Calculated properties

GGA-PBEsol predicts that the band of the wag of NH2 bonded to Mo (one mode per cell) at the reacting site after the step O-MoOCl3* + NH3 → O-MoOCl2(NH2)* + HCl (earlier: MoOCl4 binds at O-H and loses Cl as HCl) on (101)-oriented alpha-cristobalite SiO$_{2}$ with 4.9 Q3 Si-OH surface sites per nm² (cell area 1.6 nm²) (remark: not checked against measurements; the product may have lower forms) has an infrared intensity (per cell, field normal to the surface) of 1.6 km/mol.